* clean Ru(0001) surface, Ta atom (bonded to 4 N, and to Ru of the surface) of intact adsorbed Ta(NtBu)(NEt2)3, coverage = 0.63/nm2: r2SCAN+rVV10 shortest Ta–N bond length 1.93 Å, max. Ta-N bond distance 2.31 Å, Ta–Ru bond length to the surface 2.49 Å, height h above the top non-H atom of the adsorbate-free slab 2.3 Å
* distorted cubic TaN(100) without adsorbates, surface Ta atom (bonded to 5 N, and to N of the adsorbate; level with the adsorbate-free surface's top heavy atom) beside adsorbed atomic N, coverage = 0.65/nm2: r2SCAN+rVV10 (remark: the thin slab distorts; the surface is metastable, as it has a lower form; a bond of the surface opens) shortest Ta–N bond length 2.27 Å, max. Ta-N bond distance 2.80 Å, length of the Ta-N bond to the adsorbed species 1.71 Å